DFT results

Compound & Symmetry & System & Method & Result \\
\hline
ordered ZnTe0.875S0.125 & F-43m, no. 216 & - & HSE & formation energy -0.63 eV per atom \\
hexagonal Al4SiC4 & - & - & Boltzmann equation in r²SCAN & share of the lattice thermal conductivity that is tunnelling between modes at 300 K by the Boltzmann equation in r2SCAN 1.18 %; ratio of the best direction's lattice thermal conductivity to the worst's at 300 K by the Boltzmann equation in r2SCAN 1.60; lattice thermal conductivity in its worst direction at 300 K by the Boltzmann equation in r2SCAN 20.23 W/(m K); mean width of the phonons, as a share of their frequency, at 300 K by the Boltzmann equation in r2SCAN 0.89 %; mean lattice thermal conductivity at 300 K by the Boltzmann equation in r2SCAN 28.27 W/(m K); mean lattice thermal conductivity in r2SCAN at 300 K in grains of 20 nm 9.54 W/(m K) \\
BaGaBi2 & C2/c & - & r²SCAN & width of the hyperbolic range of photon energy 0.00 eV; chroma C* 3; lightness L* 78; redness a* -2; yellowness b* -1; least plasma energy over polarisations 2.06 eV \\
Sc6MgRu5 & Immm, no. 71 & - & r²SCAN & volume 17.0 Å³ per atom \\
MgCd & Pm-3m & - & r²SCAN+rVV10 & spin polarisation of the current, negative for the minority spin 0.00 %; root-mean-square Fermi velocity 13.58 10⁵ m/s; lowest plasma frequency of any direction 8.50 eV; resistivity times mean free path 9.5 10⁻¹⁶ Ω m²; resistivity times mean free path, along the best axis 9.5 10⁻¹⁶ Ω m²; resistivity times mean free path, along the worst axis 9.5 10⁻¹⁶ Ω m² \\
Y2Ti2O7 & P21/c & (101) surface & r²SCAN & surface energy 1.11 J/m² \\
TlAg(SeO4)2 & C2/m, no. 12 & - & HSE & calculated least direct gap 2.18 eV; density 5.20 g/cm³; energy above competing phases -1 meV/atom \\
Li2HgSiTe4 & I-42m & - & HSE & calculated least direct gap 1.61 eV; calculated band gap with spin-orbit coupling 1.33 eV; density 5.14 g/cm³; energy above competing phases 5 meV/atom \\
MnZn8 & I4/mmm, no. 139 & - & r²SCAN & formation energy -0.02 eV per atom \\
LiMgAg3 & P21/m, no. 11 & - & r²SCAN & formation energy -0.16 eV per atom \\
ZrWMo(001) & Imma, no. 74 & - & r²SCAN & surface energy 3.07 J/m² \\
Pd2MnSn & Fm-3m, no. 225 & - & r²SCAN, with independent particles & film's extinction coefficient k at 193 nm 1.68; film's refractive index n at 193 nm 1.70; thickness for an optical density of 3 at 193 nm 64 nm \\